| Crystal | Space group | Case | Method | Remark | Result |
|---|---|---|---|---|---|
| HgZn2SSe2 | Cm | (010)-oriented surface, t_film = 4.0 Å | HISS | doubtful: it includes the strain energy of another functional's geometry | specific surface energy 0.26 J/m^2 |
| TaAg3 | P4/mmm | - | PBEsol | doubtful: two programs disagree under PBEsol | refractive index at 589 nm 2.814; extinction coefficient at 193 nm 1.741 |
| TaMo3Ge7Si | Pm | neutral Mo on the Ge site (Mo(Ge)) (next to 4 Ge, 3 Mo and 1 Ta), relative to the pure elements, supercell of 24 atoms | LDA | doubtful: it includes the strain energy of another functional's geometry | E_f 2.12 eV |
| Ti3AsSe3 | P63/m | (0001)-oriented surface, t_film = 8.8 Å | r2SCAN+SOC | - | work function φ 4.53 eV |
| CrTi3TaC5 | R3m | Hf on the Ti site (Hf(Ti)) (site 3 of 3), 1 in every 12 substituted | MACE-MPA-0 (machine-learned potential) | - | ΔE_sub 0.10 eV |
| HfSSe | - | two-dimensional structure | PBEsol | - | theoretical E_g 0.65 eV |
| Hf2CSn | R-3m | neutral C vacancy (V(C)), 28-atom simulation cell | r2SCAN | doubtful: the average over energy may be far from the value at the Fermi level itself, and can even change the other way | near-Fermi-level density of states (DOS, window half-width ≈ 0.4 eV) 0.421 states/eV per atom |
| ScRuCoP2 | I-4m2 | (100) surface, 3.8 Å film | MS0 | - | work function φ 4.31 eV |
| Al2Se3 | Imm2 | (110) surface, 7.3 Å film | PBEsol | - | ionization potential 6.18 eV |
| CuAl8 | I4/mmm | - | EAM (force field) | without LO-TO splitting | maximum zone-center phonon frequency (no LO-TO splitting) 340 cm^-1 |
| In4GaAl2As7 | P1 | neutral Al on the As site (Al(As)) (site 7 of 7), relative to the pure elements, supercell of 28 atoms | vdW-DF-C09 | doubtful: it includes the strain energy of another functional's geometry | E_f 2.89 eV |
| BaCaC2O6 | P21/m | (010)-oriented surface, t_film = 10.4 Å | BEEF-vdW | doubtful: it includes the strain energy of another functional's geometry | specific surface energy 0.78 J/m^2 |
| Ga3Al2P4Sb | Cm | (010) surface, 5.9 Å film | HSE06 | - | theoretical E_g 0.95 eV |
| CaMn2Bi2 | P21/m | (010)-oriented surface, t_film = 4.0 Å | HSE06 | not the ground state | near-Fermi-level density of states (DOS, window half-width ≈ 0.2 eV) 0.234 states/eV per atom; spin polarization near the Fermi level -57.73 %; maximum atom-resolved spin moment 4.533 μB |
| Hf2TaSe4Te2 | P3m1 | - | rVV10 | - | near-Fermi-level density of states (DOS, window half-width ≈ 0.4 eV) 0.352 states/eV per atom |
| Fe4CoIr7 | Cmmm | - | PBEsol | not the ground state | bulk modulus B 241 GPa |